| Compound | Space group | Case | Theory | Remark | Result |
|---|---|---|---|---|---|
| bond scission of adsorbed CH₃NH₂ that gives CH₃NH* and H* on rhodium (111) | - | - | rev-vdW-DF2 | not checked against measurements | reaction energy E_rxn, non-interacting separate adsorbates 0.11 eV |
| pristine aluminum (111) substrate | - | surface Al atom (bonded to 9 Al, and to O of the adsorbate; level with the adsorbate-free surface's top heavy atom; one of 3 alike) beside intact adsorbed OH, 0.91 nm⁻² coverage | r2SCAN on r2SCAN+rVV10 geometries | - | net Bader charge of the aluminum atom in the ground state 0.32 e; Bader charge on Al in the core-hole state, including the charge of the hole -0.95 e |
| gallium arsenide | - | As-site S adjacent to As-site Si, charge 0, Cs symmetry, local vibrational mode: the 2nd highest of 3 | r²SCAN | - | harmonic vibrational frequency 399 cm⁻¹; harmonic frequency calculated in the 64-atom host supercell with one k-point 407 cm⁻¹; wavenumber ν̃ in the harmonic approximation (Si-30 replacing Si-28 on the defect's Si site) 389 cm⁻¹ |
| pyridine adsorbed on fluorinated monoclinic HfO2(001), with 7.6 bridging F per nm² | - | coverage 0.95 per nm², intact | r2SCAN+rVV10 | one of several forms of this termination; the surface is metastable, as it has a lower form | length of the shortest adsorbate-to-surface N-Hf bond 2.36 Å |
| elementary step CH₃CH₂I* → CH₂CH₂I* + H* on CH₃-covered Ru(0001) with 5.9 preadsorbed CH₃ per nm² | - | 1.02 nm² of surface per periodic cell | harmonic transition-state theory on optB88-vdW//rev-vdW-DF2 | the same calculation in rev-vdW-DF2 missed its lab check on clean surfaces' barriers; the saddle is mainly another motion than the bond's breaking; further bonds break past the saddle | log10 of the rate constant of the forward reaction in s⁻¹ at 200 °C 10.7; log10 of the rate constant of the forward reaction in s⁻¹ at 300 °C 10.9; log10 of the rate constant of the forward reaction in s⁻¹ at 400 °C 11.1 |
| an isolated pair of neutral Hf and Pb atoms | - | lowest electronic state found, relative to the separate atoms | scalar-relativistic LDA | not checked against measurements | potential energy of interaction with the atoms 0.45 Å apart 7774.5 eV; potential energy of interaction with the atoms 0.5 Å apart 5434.4 eV; potential energy of interaction with the atoms 0.6 Å apart 2781.7 eV; potential energy of interaction with the atoms 0.7 Å apart 1539.5 eV; potential energy of interaction with the atoms 0.8 Å apart 891.1 eV; potential energy of interaction with the atoms 0.9 Å apart 534.8 eV |
| (2H)_O in low-density a-InGaZnO₄ (density 5.53 g/cm³) | - | mean value over the sites | DD-PBE0 + transition-state theory with r2SCAN prefactors | a learned potential made the glass; not checked against measurements | lg of the lowest-barrier 2 metal–H → metal–H + hydroxyl rate in s⁻¹, 0 charge state, 100 °C -8.4; lg of the lowest-barrier 2 metal–H → metal–H + hydroxyl rate in s⁻¹, 0 charge state, 250 °C -2.2; lg of the lowest-barrier 2 metal–H → metal–H + hydroxyl rate in s⁻¹, 0 charge state, 400 °C 1.3 |
| hydroxylated anatase TiO₂(001) at a terminal OH coverage of 4.7 nm⁻² | - | Zn atom (in C2H5Zn; bonded to C, and to 2 O of the surface) of the adsorbed product of the step O-H* + ZnEt2 → O-ZnEt* + C2H6, 0.78 nm⁻² coverage | PBEsol ΔSCF on r2SCAN+rVV10 geometries | its lab check passed, but had no case like this; the real surface's full reconstruction is left out; its calibration, in a metal, may not carry over; the product may have lower forms | Zn 2p3/2 core ionization energy (relative to the vacuum level of the surface with no adsorbate, calibrated using one experimental peak) 1027.31 eV |
| sinoite (disilicon dinitride oxide) | - | Si-site W, dopant-favourable growth limit, (Δμ_W, Δμ_Si) = (0, -1.48) eV with respect to the elements | r2SCAN with HSE06 band edges | not checked against measurements | ΔE_f(q = +2) with the Fermi energy at the VBM -0.97 eV; ΔE_f(q = +1) with the Fermi energy at the VBM 0.69 eV; ΔE_f(q = 0) with the Fermi energy at the VBM 3.80 eV; ΔE_f(q = -1) with the Fermi energy at the VBM 8.57 eV; ΔE_f(q = -2) with the Fermi energy at the VBM 13.59 eV; formation energy for E_F in the middle of the band gap 3.80 eV |
| amorphous In-Ga-Zn oxide (In:Ga:Zn = 2:1:3) | - | In atom (neighbours O at 2.06, 2.09, 2.11, 2.13 and 2.17 Å; nearest metal Ga at 2.86 Å; 4.71 Å from the defect) at an O vacancy holding one H (charge 0; as H on metal; the missing O was bonded to 1 In and 3 Zn; nearest metals Zn at 1.9 Å, Zn at 2.2 Å, In at 2.2 Å, Zn at 2.4 Å and Zn at 3.2 Å) | LAK on r2SCAN geometries | not checked against measurements; a learned potential made the glass; it may ionize in a larger cell; the isotropic part lacks core polarization; this form is never the stable one in HSE06 | A_iso(¹¹⁵In) 102 MHz; principal ¹¹⁵In hyperfine coupling constant of least magnitude 98.0 MHz; ¹¹⁵In A-tensor principal value (middle by absolute value) 98.0 MHz; principal value of A(¹¹⁵In) with the largest magnitude 110 MHz |
| an adlayer of tmeda on Ni(111) | - | 1.32 nm² cell, tmeda: tetramethylethylenediamine | rev-vdW-DF2 | - | φ (coverage 3.0 nm⁻²) 2.78 eV; adsorbate Bader charge, averaged over the adlayer, at 3.0 adsorbates/nm² 0.01 e |
| GaN | F-43m | As on Ga's site at the intrinsic stacking fault on (111), charge 0 | r²SCAN | - | QTAIM charge of As in the site adjacent to the fault plane 1.34 e; d_min(As–X) at the site nearest the fault plane, X = any neighboring atom 1.959 Å; arsenic Bader net charge away from the fault (bulk-like site) 1.30 e; shortest bond length of As in the bulk-like region away from the fault 2.01 Å; defect relaxation volume away from the fault, in the bulk-like region 7.3 Å³ |